Computed values

crystal & space group & system & functional & remark & formation energy [eV per atom] \\
\hline
Si2S3Se & P1 & P1 order & PET-OMat-S (machine-learned potential) & doubtful: it includes the strain energy of another functional's geometry & -0.6 \\
Sn₃Ga₂In₂ & P1̄ & - & PET-MAD-S 1.6 (machine-learned potential) & doubtful: it relaxed to a cell whose proportions differ from the given one's by over 8% & 0.1 \\
Sn₂Cs₄Cl₄IBr₃ & Amm2 & - & DFT (PBEsol) & - & -1.6 \\
Pb₃InAg₄Ba₂ & P4̄m2 & - & PET-OMAD-S (machine-learned potential) & - & -0.3 \\
InAg₇ & Pmmm & - & DFT (PBEsol) & - & 0.0 \\
HgZn₃Ag₄Zr₈ & Immm & - & DFT (PBEsol) & - & -0.2 \\
ordered Ge₀.₉Si₀.₁ & I4̄ & - & LAK & doubtful: it includes the strain energy of another functional's geometry & 0.0 \\
GaPtIrFe & F4̄3m & - & r2SCAN meta-GGA & - & -0.3 \\
C5H7Cl2N5 & Pnma & - & r2SCAN+D3(BJ) & - & -0.3 \\
FeScBC & P4/nmm & - & DFT (PBEsol) & - & -0.5 \\
BaSrHg2P2 & P-3m1 & - & MACE-MPA-0 (machine-learned potential) & - & -0.5 \\
Nb4InSnC2 & P-6m2 & - & WC & doubtful: it includes the strain energy of another functional's geometry & -0.5 \\
Sc₂YAs₃ & I4/mmm & - & SevenNet-l3i5 (machine-learned potential) & - & -1.4 \\
HfZrN2 & P-6m2 & - & PBEsol+SOC & doubtful: it includes the strain energy of another functional's geometry & -1.9 \\
PtTa₂ & I4/mmm & - & RPA@r2SCAN & - & -0.4 \\
palmierite-type Nb₂Ba₃O₈ & - & - & r2SCAN meta-GGA & - & -3.2 \\